DFT results

I3 In1 Mn1(0 0 1) slab (space group No. 12), 10.6 Å film
functional: optB88-vdW
remark: not the ground state
calculated bandgap: 1.40 eV

Ag2 Co1 Cu1 (space group No. 156), Pd dopant on a Cu site (Pd_Cu) (next to 3 Ag and 9 Cu), 11.1% Pd
functional: r2SCAN meta-GGA
net spin magnetic moment per cell: 17.75 μB
highest spin magnetic moment among all atomic sites: 2.106 μB

Au2 Cu1 In2 Sn1 (space group No. 160)
functional: DFT (PBEsol)
unit-cell parameter a: 4.483 Å
c: 22.30 Å

Ga2 Ge1 O8 Sc2 (space group No. 12)
functional: r2SCAN meta-GGA
calculated widest band gap in the vicinity of the Fermi level: 3.716 eV
calculated HOMO-LUMO gap: 3.716 eV

Pt10In5Ga (space group P2/m)
functional: r2SCAN meta-GGA
ρ_calc: 16.24 g/cm³
average nearest-neighbor distance ⟨d_NN⟩: 2.714 Å
unit-cell parameter a: 5.690 Å
unit-cell edge length b: 4.126 Å
c: 11.30 Å
conventional unit cell angle β: 91.51 degrees

Bi4 Sb2 Se3 Te6 (space group No. 156), neutral antisite Sb on the Bi sublattice (Sb_Bi) (site 2 of 4), 45-atom cell, from the pure elements
functional: r2SCAN meta-GGA
remark: doubtful: it includes the strain energy of another functional's geometry
formation enthalpy: 0.33 eV

Ag1 W3(0 1 0) slab (space group No. 71), 6.6 Å film
functional: DFT (PBEsol)
surface energy γ: 2.82 J/m²

MAX-phase Nb2GaC, Hf dopant on a Nb site (Hf_Nb), 1 in 16
functional: rev-vdW-DF2
mean density of states in a window of roughly ±0.4 eV centred on E_F: 0.405 states/eV per atom

Ba2Sr2Se3Te (space group I4/mmm)
functional: PET-OMAD-S (machine-learned potential)
shear modulus (VRH average): 21.79 GPa
E_Hill: 55.14 GPa
C11: 90.19 GPa
C12: 12.50 GPa
C13: 13.00 GPa
C33: 94.83 GPa

Gd1 Lu1 O3 (space group No. 62)
functional: MACE-MPA-0 (machine-learned potential)
volume per atom: 13.8 Å3/atom

Co2Ni3Al2 (space group C2/m), (110) surface, 9.8 Å film
functional: PBEsol+DMFT
largest screened d-shell local moment in the paramagnetic phase: 0.903 μB
instantaneous d-shell moment (maximum over sites): 1.592 μB
quasiparticle mass renormalisation: 2.158

RuNiCu4Al6 (space group P4mm), neutral Al vacancy (site 6 of 6), 48-atom cell, from the pure elements
functional: r²SCAN+SOC
remark: doubtful: it includes the strain energy of another functional's geometry
formation enthalpy: 3.61 eV

Cd1 Hg4 S6 Zn1 (space group No. 8)
functional: r²SCAN+SOC
CBM effective mass: 0.06 mₑ

Ag3 Au3 In1 Pd3 Sn5 (space group No. 146)
functional: HISS
volume per atom: 20.4 Å3/atom

Al4 As2 N1 P1 (space group No. 121)
functional: PET-MAD-S 1.6 (machine-learned potential)
compression modulus: 96 GPa

Al12 Co1 (space group No. 204)
functional: optPBE-vdW
mean density of states in a window of roughly ±0.4 eV centred on E_F: 0.393 states/eV per atom

EuBi2O4Cl (space group P4/mmm), Se substituting for Cl, 1 in 4
functional: DFT (PBEsol)
mean density of states in a window of roughly ±0.4 eV centred on E_F: 0.706 states/eV per atom
spin polarization near the Fermi level: 87.66 %
net spin magnetic moment per cell: 23.01 μB
highest spin magnetic moment among all atomic sites: 6.017 μB

Al2 Ga3 N8 Sc3 (space group No. 12), As dopant on a N site (As_N) (site 2 of 5), 1 in 24
functional: r2SCAN meta-GGA
unit-cell parameter a: 9.930 Å
unit-cell edge length b: 4.466 Å
c: 8.422 Å
doped-site bond distance d_avg, averaged over the 6 nearest neighbours: 2.446 Å
atomic volume change ΔΩ/Ω_0: 6.303 %

Hf5 N8 V2 Zr1 (space group No. 99)
functional: DFT (PBEsol)
mean density of states in a window of roughly ±0.4 eV centred on E_F: 0.489 states/eV per atom

Ba1 Bi4 O12 Sr1 (space group No. 12)
functional: r2SCAN meta-GGA
CBM effective mass: 0.44 mₑ

In2 Te3 Zr1(0 1 0) slab (space group No. 12), 12.8 Å film
functional: HSE06 hybrid DFT
calculated minimum direct band gap: 0.748 eV

CdZn3S3Se (space group Cm), (010) surface, 5.9 Å film
functional: DFT-LDA
CBM depth below vacuum: 4.13 eV

Rh9 W2 Zn1 (space group No. 123)
functional: PBEsol+SOC
mean density of states in a window of roughly ±0.4 eV centred on E_F: 0.795 states/eV per atom

Cd2 Hg2 S3 Se2 Zn1 (space group No. 8)
functional: MACE-MPA-0 (machine-learned potential)
heat of formation: -0.47 eV atom⁻¹